Calculated properties

LuAu2In (space group Fm-3m, #225)
functional: PBE
near-Fermi-level density of states (DOS, window half-width ≈ 0.2 eV): 0.416 states/eV per atom
mean magnitude of the group velocity on the Fermi surface: 9.019 10⁵ m/s

KLaSn2O6 (space group P4/mmm, #123), +2% biaxial strain in the (110) plane, other dimensions held
functional: PBE
average electron effective mass: 0.17 mₑ

BaSrZr2O6 (space group P4/mmm)
functional: PBE
average electron effective mass: 0.49 mₑ

Sr2HfSnS6 (space group P4/mmm, #123), at 2.5 GPa
functional: PBE
V/N: 24.4 A^3/atom

WMoSe2Te2 (space group P-6m2, #187), -2.25% biaxial strain in the (0001) plane, other dimensions held
functional: PBE+D3(BJ)
remark: doubtful
mean electronic dielectric constant ε∞: 17.63

PtBi2 (space group P-3m1)
functional: r²SCAN
D_calc: 12.26 g/cc
mean distance to the closest neighbouring atom: 2.769 Å
unit-cell edge length a: 4.166 Å
unit-cell edge length c: 5.525 Å
smallest separation between any platinum atom and another atom: 2.769 Å
experiment: PtBi2 (pyrite, Pa-3): density 13.526 g/cm³ (298 K)

La2CH2 (space group I-4m2, #119), at 4 GPa
functional: r²SCAN
V/N: 23.4 A^3/atom

AlTaN2O (space group C2/m, #12), +1.6% biaxial strain in the (001) plane
functional: PBEsol
maximum first-shell O–neighbour separation r_max: 1.987 Å
ε⊥ (normal to the (001) plane): -0.706 %

Si3GeO8 (space group C2, #5)
functional: PET-OMat-S+D3(BJ) (machine-learned potential)
V/N: 14.0 A^3/atom

NaAgB2Te4 (space group I422, #97)
functional: PBEsol
V/N: 22.3 A^3/atom

CaTiCd4Sb4 (space group P2/m, #10), +2.4% uniaxial strain along [010]
functional: PBEsol
near-Fermi-level density of states (DOS, window half-width ≈ 0.2 eV): 0.460 states/eV per atom
spin polarization around the Fermi energy: 66.45 %
largest atomic spin magnetic moment: 1.229 μB
strain energy: 1.997 meV atom⁻¹
stress along the uniaxial loading direction (positive for tension): 1.079 GPa

GeHf2N4 (space group Pm, #6)
functional: PBEsol0
calculated smallest direct gap: 3.117 eV

Ba2SrCrO5 (space group I4/mcm, #140)
functional: PBE+U
unit-cell edge length a: 7.241 Å
unit-cell edge length c: 11.77 Å

Pb5Sn5S6Te4 (space group Cm, #8), +1.2% biaxial strain in the (100) plane
functional: PET-OMAD-S (machine-learned potential)
strain energy: 2.454 meV atom⁻¹
avg. in-plane stress (+ = tension): 1.132 GPa

Na2Bi2S3Te (space group Cm, #8), +1.6% uniaxial strain along [100], other dimensions held
functional: PBE0@PBE
calculated E_gap: 2.37 eV

TaNbO5 (space group Pmn2_1, #31), +3% biaxial strain in the (001) plane
functional: optB88-vdW
calculated smallest direct gap: 2.981 eV